First-principles data

With GGA-PBE, we obtain for CdSi2 (R-3m) a density of states N(E) averaged over approximately E_F ± 0.2 eV of 0.280 states/eV per atom and an average Fermi velocity of 11.28 10⁵ m/s.
Calculations on LuSbAs (C2) (uniaxial strain ε = -3% along [010]) with GGA-PBEsol yield an atomic volume of 23 Å3/atom.
With PET-OMat-S (machine-learned potential), we obtain for Lu2Ni3Si5 (Ibam) a formation energy of -0.8 eV/atom.
With GGA-PBEsol, we obtain for PbSnSTe (P2/m) a calculated band gap E_g of 0.0 eV.
Calculations on Zn5S3SeTe (Imm2) (-1.5% biaxial strain parallel to (001), zero out-of-plane strain) with GGA-PBEsol yield a total energy per atom referenced to zero strain of 5.290 meV/atom and a mean in-plane stress (negative in compression) of -2.470 GPa.
With PBE+U, we obtain for NaNiRhF6 (P42nm) an atomic volume of 13 Å3/atom.
With PET-OMat-S+D3(BJ) (machine-learned potential), we obtain for TiGeC2 (P63mc) ((0001) in-plane biaxial strain of +1.6%) (remark: without LO-TO splitting) a highest phonon wavenumber at q = 0 (without LO–TO splitting) of 735 cm⁻¹.
With MACE-MPA-0 (machine-learned potential), we obtain for TiMo2SnS8 (C2/m) an atomic volume of 21 Å3/atom.